Simulation summary

When Cu on Ga's site in zinc-blende GaP in F-43m (in the growth that favours it most, with chemical potentials relative to the elements of -0.08 eV for Cu and -0.84 eV for Ga) is calculated with r2SCAN with HSE06 band edges (remark: not checked against measurements), the formation energy at the VBM for charge state 0 is 1.76 eV, the formation energy at the VBM for charge state -1 is 1.98 eV, the formation energy at the VBM for charge state -2 is 3.00 eV and the defect formation energy at mid-gap is 0.74 eV.

We ran r2SCAN with HSE06 band edges on a substitutional B impurity at the Ge site (B(Ge)) in zinc-blende GeSi in #216 (under the most favourable growth conditions for the dopant, Δμ_B = -0.06 eV and Δμ_Ge = 0 eV relative to the elemental phases) (remark: not checked against measurements) and found that its formation energy at the VBM for charge state -1 is 1.07 eV and its defect formation energy at mid-gap is 0.52 eV.

When Te on As's site in zinc-blende InAs in F-43m (in the growth that favours it most, with chemical potentials relative to the elements of -0.88 eV for Te and -0.72 eV for As) is calculated with r2SCAN+rVV10 with HSE06 band edges (remark: not checked against measurements), the formation energy at the VBM for charge state +1 is -0.47 eV and the defect formation energy at mid-gap is -0.26 eV.

When Y on C's site in 4H-SiC in P63mc (on the 2a site with 4 Si neighbours at a mean 1.89 Å, with the pure elements as reservoirs) is calculated with HSE (remark: a hybrid suits this metal reservoir poorly; not checked against measurements), the formation energy at the VBM for charge state -1 is 13.22 eV.

We ran r2SCAN with HSE06 band edges + a hydrogenic model with r2SCAN's band mass on a substitutional Y impurity at the Zn site (Y(Zn)) in ordered inverse spinel Zn2SnO4 in #91 (Wyckoff 4c, coordination shell 4 × O, avg. distance 1.99 Å, μ − μ(element) = 0 eV for Y and 0 eV for Zn) (remark: not checked against measurements) and found that its formation energy at the VBM for charge state 0 is -3.94 eV.

We ran r2SCAN+rVV10 with HSE06 band edges on a substitutional Sc impurity at the Mo site (Sc(Mo)) in molybdenite (MoS2) in #194 (under the most favourable growth conditions for the dopant, Δμ_Sc = -5.54 eV and Δμ_Mo = -2.97 eV relative to the elemental phases) (remark: an unsure finite-size correction; not checked against measurements) and found that its formation energy at the VBM for charge state -3 is 5.34 eV.

We ran r2SCAN+rVV10 with HSE06 band edges on Si in an interstitial position (Si(i)) in cubic GaSb (at the chemical-potential limit giving the lowest formation energy, Δμ(Si) = 0 eV (elemental reference)) (remark: an unsure finite-size correction; a lower state may be missing; the defect may not keep this charge in a larger cell; not checked against measurements) and found that its formation energy at the VBM for charge state -2 is 5.72 eV.

We ran r2SCAN with HSE06 band edges on Fe in an interstitial position (Fe(i)) in Si2ON2 in #36 (at the chemical-potential limit giving the lowest formation energy, Δμ(Fe) = 0 eV (elemental reference)) (remark: a lower state may be missing; an unsure finite-size correction; not checked against measurements) and found that its formation energy at the VBM for charge state +3 is -1.57 eV, its formation energy at the VBM for charge state +2 is -2.21 eV, its formation energy at the VBM for charge state -3 is 20.78 eV and its formation energy at the VBM for charge state -4 is 27.82 eV.

We ran r2SCAN with HSE06 band edges on P in an interstitial position (P(i)) in alpha-Ge (at the chemical-potential limit giving the lowest formation energy, Δμ(P) = -0.05 eV (elemental reference)) (remark: an unsure finite-size correction; a lower state may be missing; the defect may not keep this charge in a larger cell; not checked against measurements) and found that its formation energy at the VBM for charge state -2 is 5.48 eV.

We ran r2SCAN with HSE06 band edges on a substitutional As impurity at the Hf site (As(Hf)) in zircon-type HfSiO4 (under the most favourable growth conditions for the dopant, Δμ_As = -1.11 eV and Δμ_Hf = -8.91 eV relative to the elemental phases) (remark: not checked against measurements) and found that its formation energy at the VBM for charge state +1 is 1.77 eV, its formation energy at the VBM for charge state -1 is 5.51 eV, its formation energy at the VBM for charge state -2 is 11.60 eV, its formation energy at the VBM for charge state -3 is 18.00 eV and its defect formation energy at mid-gap is 1.89 eV.

When Fe on Ge's site in cristobalite-like GeSe2 in I-42d (in the growth that favours it most, with chemical potentials relative to the elements of -0.64 eV for Fe and -0.53 eV for Ge) is calculated with r2SCAN+rVV10 with HSE06 band edges (remark: not checked against measurements), the formation energy at the VBM for charge state +1 is 0.91 eV, the formation energy at the VBM for charge state 0 is 1.06 eV, the formation energy at the VBM for charge state -1 is 1.79 eV, the formation energy at the VBM for charge state -2 is 3.74 eV, the formation energy at the VBM for charge state -3 is 6.48 eV and the defect formation energy at mid-gap is 0.61 eV.

When B in an interstitial position (B(i)) in HfZrO4 in #65 (at the chemical-potential limit giving the lowest formation energy, Δμ(B) = -0.18 eV (elemental reference)) is calculated with r2SCAN with HSE06 band edges (remark: a lower state may be missing; the host itself is unstable; the chemical potentials are unsure; not checked against measurements), the formation energy at the VBM for charge state +3 is -9.23 eV, the formation energy at the VBM for charge state +1 is 0.23 eV, the formation energy at the VBM for charge state 0 is 4.90 eV, the formation energy at the VBM for charge state -1 is 9.16 eV, the formation energy at the VBM for charge state -2 is 13.17 eV and the formation energy at the VBM for charge state -3 is 17.56 eV.

When a substitutional P impurity at the Al site (P(Al)) in YAl3N4 in #8 (chemically ordered alloy, host site 2a with 4-fold N coordination, d_avg = 1.96 Å, μ_P = 0 eV and μ_Al = 0 eV vs. the elements) is calculated with r2SCAN with HSE06 band edges (remark: an unsure finite-size correction; not checked against measurements), the formation energy at the VBM for charge state -4 is 17.25 eV.

When a substitutional C impurity at the Y site (C(Y)) in yttrium aluminum garnet (Y3Al5O12) (chemical potentials referenced to the elemental phases) is calculated with HSE (remark: a hybrid suits this metal reservoir poorly; not checked against measurements), the formation energy at the VBM for charge state -3 is 27.34 eV.

When Ta in an interstitial position (Ta(i)) in monoclinic HfO2 (chemical potentials referenced to the elemental phases) is calculated with HSE (remark: a lower state may be missing; a hybrid suits this metal reservoir poorly; not checked against measurements), the formation energy at the VBM for charge state 0 is 6.82 eV and the formation energy at the VBM for charge state -1 is 11.83 eV.

When a substitutional Ca impurity at the W site (Ca(W)) in 2H-WSe2 in #194 (under the most favourable growth conditions for the dopant, Δμ_Ca = -4.65 eV and Δμ_W = -1.83 eV relative to the elemental phases) is calculated with r2SCAN+rVV10 with HSE06 band edges (remark: not checked against measurements), the formation energy at the VBM for charge state 0 is 4.38 eV, the formation energy at the VBM for charge state -1 is 4.69 eV, the formation energy at the VBM for charge state -2 is 5.74 eV and the defect formation energy at mid-gap is 3.94 eV.